{"compound": "4H-SiC", "space_group": "P6₃mc", "system": "point defect Fᵢ, 4H, q = -1", "method": "r²SCAN", "F-Si bond length (3 nearest Si atoms) [Å]": 1.87, "spring constant along the F–Si axis for each of the 3 nearest Si atoms [eV/Å²]": 1.5, "F-C bond length (3 nearest C atoms) [Å]": 2.26, "spring constant along the F–C axis for each of the 3 nearest C atoms [eV/Å²]": 7.1, "fluorine–carbon separation for the 4th to 6th closest neighbouring carbon atoms [Å]": 2.29, "F–C stretching force constant for the 4th to 6th nearest C atoms [eV/Å²]": 7.8}
{"compound": "AlP", "space_group": "F4̄3m", "system": "V_P at the (111) ISF, +1 charge state, referenced to the corresponding bulk site on the energetically favored side of the polar fault", "method": "HSE06 on r²SCAN geometries (VASP)", "remark": "not checked against measurements; uncertain by about 0.005 eV from the potential step across the fault", "relative defect energy ΔE at a hexagonal (h) site 0.4 Å from the fault mid-plane towards the anion-polar face [eV]": 0.019, "site energy at 2.8 Å from the fault center toward the cation face (hexagonal stacking) [eV]": 0.016, "site energy ΔE in a cubic stacking environment, 5.9 Å from the centre of the planar defect towards the cation-terminated face [eV]": 0.012}